Computed values

When PtCd₂Zn (space group P4/mmm) (uniaxially strained by -2% along [001]) is calculated with DFT-PBEsol (remark: doubtful), the mean strain normal to the load axis is 1.100 %.